Computed values

Formula  Symmetry  Case  Functional  Result
barium lead fluoride Ba$_{2}$PbF$_{6}$  Immm, no. 71  (100) facet, 4.3-Å-thick slab  HISS  theoretical band gap 6.87 eV
Ga$_{3}$SiCPN$_{2}$  Pm, no. 6  -  PET-OMat-S (machine-learned potential)  G$_{VRH}$ 86.06 GPa; E$_{Hill}$ 213.0 GPa; largest normal-mode wavenumber at the simulation cell's Brillouin-zone center 668.1 cm⁻¹; formation energy referenced to the Pm phases of Ga$_{3}$SiCN$_{3}$ and Ga$_{3}$SiCP$_{3}$ 133.5 meV per atom; Poisson's ratio from the Hill-averaged bulk and shear moduli 0.237; Vickers hardness (empirical model) 13.00 GPa
Ir$_{3}$Ni intermetallic  P4/mmm, no. 123  Pd-on-Ni substitution, 1 of 8 replaced  r2SCAN  lattice parameter a 2.705 Å; lattice constant c 7.361 Å; mean distance between the dopant and its 12 nearest neighbours 2.670 Å; volume change per atom 1.157 %
LaAgOSe  P4/nmm  neutral H interstitial, 32-atom cell, from the pure elements  PBEsol  ΔE$_{f}$ 1.94 eV
Hf$_{2}$Mn$_{3}$Ga intermetallic  R-3m, no. 166  Sc-on-Hf substitution, 1 of 8 replaced  r2SCAN  energy of substitution 0.23 eV
magnesium rhodium silicide MgRh$_{2}$Si  P4/mmm, no. 123  -  HSE06  DOS within ~0.4 eV of E$_{F}$ 0.269 states/eV per atom
Zn$_{2}$GaPN$_{4}$  I-4, no. 82  -  LDA  hole effective mass (harmonic mean over directions) 0.977 m_e
lanthanum osmium germanide LaOsGe$_{3}$  I4mm, no. 107  Sn-on-Ge substitution (6-fold site), dopant: Sn, 6.67%  HSE06  DOS within ~0.4 eV of E$_{F}$ 0.296 states/eV per atom
Ta$_{5}$WCo$_{4}$ intermetallic  P4/mmm, no. 123  -  r2SCAN  DOS within ~0.4 eV of E$_{F}$ 1.093 states/eV per atom
Sr$_{2}$SbSnAs  P-1, no. 2  neutral Sb-site vacancy, 30-atom supercell, referenced to the pure elements  PBEsol  ΔE$_{f}$ 1.36 eV
CoAsO$_{4}$  C2/m, no. 12  2D sheet, number of layers: 1  rVV10  heat of formation -1.13 eV/atom
barium scandium oxide BaSc$_{2}$O$_{4}$  I4$_{1}$/amd, no. 141  Lu-on-Sc substitution, 1 of 8 replaced  LC-ωPBE  theoretical largest E$_{g}$ near the Fermi energy 10.15 eV; theoretical energy gap between occupied and unoccupied states 10.15 eV
Zr$_{3}$ZnIn$_{2}$ intermetallic  P4/mmm, no. 123  -  vdW-DF-cx  DOS within ~0.2 eV of E$_{F}$ 0.744 states/eV per atom
HfZrS2Se2  P21/m  sheet, 2 layers  rVV10  EA 5.30 eV
Au7Cd2Ga2  C2/m  -  r2SCAN  heat of formation -0.14 eV/atom
V5RhPt4  P4/mmm  (110) surface, 7.6 Å film  PBEsol  work function 4.87 eV